{"formula": "Ga2TeS2", "sg": "I41md", "xc": "r2SCAN+rVV10", "closest approach in energy of the next band to the lowest conduction band in the vicinity of the CBM [eV]": 0.81, "effective electron mass mn* in the direction of lowest mass [m₀]": 0.42, "maximum directional electron effective mass [m₀]": 0.45, "energy separation between the CBM and the opposite-spin conduction band edge [eV]": 0.00, "vertical energy gap from the conduction band edge to the next band up [eV]": 1.00, "minimum energy spacing between the highest and second-highest valence bands near the band edge [eV]": 0.00}